Simulation summary

Compound	System	Theory	Remark	(1−/1+) charge transition level below the CBM [eV]
single N-for-O substitution in an amorphous InGaZnO4 model obtained by cooling at 3 K ps⁻¹	O site with bonds of 1.96 Å to Zn, 2.02 Å to Ga, and 2.19 and 2.26 Å to In before substitution	HSE06 (relaxed in HSE06)	a learned potential made the glass; not checked against measurements, and a related check on crystals missed; the RPA puts such levels lower in energy; one site in one model	0.97